We ran one-shot HSE06 on r2SCAN+rVV10 orbitals and geometries on an isolated slab with 8 metal-atom layers built from bulk ferroelectric Pca21 HfO2 in the (011) orientation (polar axis c, at -1.5% biaxial strain, bare, faces named by its polarization as cut) (remark: not checked against measurements; the film left that phase as it relaxed, and what it became depends on the search; the k-mesh can miss a band edge) and found that its ionization potential of the positively poled surface is 6.81 eV, its ionization potential (IP) of the negative polar face is 6.81 eV, its electron affinity of the positive polar surface is 1.33 eV, its electron affinity of the negative polar surface is 1.33 eV and its calculated bandgap (counting any surface states) is 5.47 eV. We ran one-shot HSE06 on r2SCAN+rVV10 orbitals and geometries on a free-standing (10-11) film of 6 cation layers cut from hexagonal (P-3m1) La2O3 (indexed on a 3.9 × 3.9 × 6.1 Å cell, bare) (remark: not checked against measurements; the k-mesh can miss a band edge) and found that its ionization energy averaged over both surfaces is 3.08 eV, its electron affinity referenced to the mean vacuum level of the two surfaces is 0.86 eV and its calculated bandgap (counting any surface states) is 2.21 eV. When an isolated slab with 4 metal-atom layers built from bulk ferroelectric Pca21 Hf0.5Zr0.5O2 in the (111) orientation (polar axis c, Hf and Zr in alternate planes, bare) is calculated with HSE06 on r2SCAN+rVV10 geometries (remark: this method missed its lab check; the k-mesh can miss a band edge), the ionization energy from the bulk VBM at the positive polar surface is 7.21 eV and the ionization energy from the bulk VBM at the negative polar surface is 8.82 eV. When an unsupported 6-cation-layer slab model of the rutile (P42/mnm) TiO2 (100) surface (2×2 cell, with 8 H2O taken up on each face per 54 Å² cell) is calculated with one-shot HSE06 on r2SCAN+rVV10 orbitals and geometries (remark: not checked against measurements; some molecules are loosely bound and turn easily; sensitive to the arrangement of H; the k-mesh can miss a band edge), the ionization energy averaged over both surfaces is 7.05 eV. We ran r2SCAN+rVV10 on a free-standing (001) film of 6 cation layers cut from θ (C2/m) Al2O3 (indexed on a 11.8 × 2.9 × 5.6 Å cell, at +2% biaxial strain, bare) (remark: not checked against measurements; the k-mesh can miss a band edge) and found that its ionization energy averaged over both surfaces is 8.32 eV, its electron affinity referenced to the mean vacuum level of the two surfaces is 4.48 eV and its calculated bandgap (counting any surface states) is 3.84 eV. We ran r2SCAN+rVV10 on a substrate-free ZrO2 film 5 cation layers thick, cut parallel to the (101) plane of the tetragonal P42/nmc crystal (indexed on a 3.6 × 3.6 × 5.2 Å cell, bare) (remark: not checked against measurements; the k-mesh can miss a band edge) and found that its ionization energy averaged over both surfaces is 7.15 eV, its electron affinity referenced to the mean vacuum level of the two surfaces is 2.92 eV and its calculated bandgap (counting any surface states) is 4.22 eV. When an isolated ZnO(100) slab of 12 cation planes built from the B1 (Fm-3m) phase (bare) is calculated with one-shot HSE06 on r2SCAN+rVV10 orbitals and geometries (remark: not checked against measurements; the k-mesh can miss a band edge), the ionization energy averaged over both surfaces is 6.20 eV, the electron affinity referenced to the mean vacuum level of the two surfaces is 3.61 eV and the calculated bandgap (counting any surface states) is 2.59 eV. When an isolated slab with 6 metal-atom layers built from bulk ferroelectric Pca21 Hf0.5Zr0.5O2 in the (100) orientation (polar axis c, Hf and Zr in alternate planes, 1×2 cell, bare, doped with 1 Si for Hf per 51 Å² cell, dopants in the outermost cation layer at the face with the lower vacuum level before doping) is calculated with r2SCAN+rVV10 (remark: not checked against measurements; the doped film is only metastable; the k-mesh can miss a band edge), the ionisation energy (face with the higher vacuum level before doping) is 7.58 eV, the ionisation energy (face with the lower vacuum level before doping) is 7.33 eV, the electron affinity (face with the higher vacuum level before doping) is 3.49 eV, the electron affinity (face with the lower vacuum level before doping) is 3.24 eV and the calculated bandgap (counting any surface states) is 4.10 eV. When a free-standing β-Ga2O3 (-201) slab (C2/m phase) with 6 cation layers (indexed on a 12.2 × 3.0 × 5.8 Å cell, 2×1 cell, with 1 H2O taken up on each face per 45 Å² cell) is calculated with one-shot HSE06 on r2SCAN+rVV10 orbitals and geometries (remark: this method missed its lab check; sensitive to the arrangement of H; the k-mesh can miss a band edge), the ionisation potential from the bulk valence band maximum averaged over the two faces is 8.64 eV. We ran r2SCAN+rVV10 on a free-standing (101) film of 6 cation layers cut from tetragonal (P42/nmc) ZrO2 (indexed on a 3.6 × 3.6 × 5.2 Å cell, bare, doped with 2 Y for Zr and 1 O vacancy per 45 Å² cell, dopants in the outermost cation layer) (remark: not checked against measurements; the k-mesh can miss a band edge) and found that its ionization energy of the surface near the dopants is 6.58 eV, its ionization energy at the surface far from the dopants is 7.06 eV, its EA (surface nearest the dopants) is 2.40 eV, its EA (far face) is 2.88 eV and its calculated bandgap (counting any surface states) is 4.18 eV. When an unsupported 5-cation-layer slab model of the rutile (P42/mnm) SnO2 (100) surface (bare) is calculated with r2SCAN+rVV10 (remark: the same calculation in HSE06 missed its lab check; the k-mesh can miss a band edge), the ionisation potential from the bulk valence band maximum averaged over the two faces is 8.38 eV. When a free-standing (101) film of 6 cation layers cut from tetragonal (P42/nmc) HfO2 (indexed on a 3.6 × 3.6 × 5.2 Å cell, bare, doped with 2 Y for Hf and 1 O vacancy per 45 Å² cell, dopants in the middle layers) is calculated with one-shot HSE06 on r2SCAN+rVV10 orbitals and geometries (remark: not checked against measurements; the doped film is only metastable; the k-mesh can miss a band edge), the higher of the two faces' vacuum levels minus the valence band edge energy is 7.91 eV, the ionisation energy on the lower-vacuum-level side is 7.49 eV, the electron affinity E_ea of the termination with the higher vacuum energy is 2.36 eV, the E_vac − E_CBM on the side where the vacuum level is lower is 1.95 eV and the calculated bandgap (counting any surface states) is 5.55 eV.